* gas-phase fragmentation of SnF₃Br⁺ to F⁺ and neutral SnF₂Br: ωB97M-V//ωB97X-D3(BJ) (remark: not checked against measurements) dissociation energy D_0 10.40 eV
* gas-phase dissociation Ni(C2Me2)(CO)2⁺ → Ni(C2Me2)(CO) + CO⁺, C2Me2: 2-butyne: ωB97M-V//ωB97X-D3(BJ) (remark: not checked against measurements; the double hybrid and the other functionals disagree) dissociation energy D_0 8.74 eV
* the gas-phase dissociation Co(CO)(NO)(PH3)⁻ → Co(CO)(PH3)⁻ + NO: ωB97M-V//ωB97X-D3(BJ) (remark: not checked against measurements; spin-contaminated; a ground state's spin is unsure; a structure keeps a stray imaginary mode) dissociation energy D_0 2.60 eV
* gas-phase dissociation WO2(NMe2)2⁻ → WO(NMe2)2⁻ + O: ωB97M-V//ωB97X-D3(BJ) (remark: not checked against measurements) dissociation energy D_0 7.34 eV
* gas-phase reaction AlH₂(OH)⁻ → AlH(OH)⁻ + H: ωB97M-V//ωB97X-D3(BJ) (remark: not checked against measurements; the ion is at best metastable) dissociation energy D_0 2.46 eV
* the gas-phase dissociation OsOCl4⁻ → OsCl4⁻ + O: ωB97M-V//ωB97X-D3(BJ) (remark: not checked against measurements; far from the other functionals) dissociation energy D_0 4.24 eV
* gas-phase dissociation AcOEt⁺ → CH3CHOC(O)CH3⁺ + H, parent molecule: ethyl acetate: ωB97M-V//ωB97X-D3(BJ) (remark: not checked against measurements) dissociation energy D_0 0.79 eV
* the gas-phase dissociation Ru(CO)3(tBu-dad)⁺ → Ru(CO)3⁺ + tBu-dad, tBu-dad: 1,4-di-tert-butyl-1,4-diazabutadiene: ωB97M-V//ωB97X-D3(BJ) (remark: not checked against measurements; far from the other functionals) dissociation energy D_0 3.75 eV
* gas-phase dissociation SiMe2(OSiMe3)2⁺ → (CH3)3SiOSi(CH3)OSi(CH3)3 + CH3⁺, parent molecule: octamethyltrisiloxane: ωB97M-V//ωB97X-D3(BJ) (remark: not checked against measurements) dissociation energy D_0 4.97 eV
* separation of the isolated, weakly bound cluster anion HCOCl⁻ into ClCO and H⁻: ωB97M-V//ωB97X-D3(BJ) (remark: not checked against measurements) dissociation energy D_0 3.76 eV
* gas-phase dissociation MoPhCl5⁺ (rearranged) → MoPhCl4⁺ (rearranged) + Cl: ωB97M-V//ωB97X-D3(BJ) (remark: not checked against measurements) dissociation energy D_0 2.28 eV
* gas-phase I-loss channel [RuI(CO)]⁺ → [Ru(CO)]⁺ + I: ωB97M-V//ωB97X-D3(BJ) (remark: not checked against measurements) dissociation energy D_0 1.67 eV
* the gas-phase dissociation IrCp(cod)⁺ → Ir(cod)⁺ + Cp, cod: 1,5-cyclooctadiene: ωB97M-V//ωB97X-D3(BJ) (remark: not checked against measurements) dissociation energy D_0 4.22 eV
* removal of one neutral oxygen atom from a free, rearranged HSO₂⁺ ion to leave S(O)H⁺: ωB97M-V//ωB97X-D3(BJ) (remark: not checked against measurements) dissociation energy D_0 5.93 eV
* gas-phase dissociation SiMe2(OSiH3)⁺ → SiMe2⁺ + SiH3O: ωB97M-V//ωB97X-D3(BJ) (remark: not checked against measurements) dissociation energy D_0 6.21 eV
* gas-phase dissociation InH2(OSiMe3)⁻ → InH2⁻ + OSiMe3: ωB97M-V//ωB97X-D3(BJ) (remark: not checked against measurements) dissociation energy D_0 3.63 eV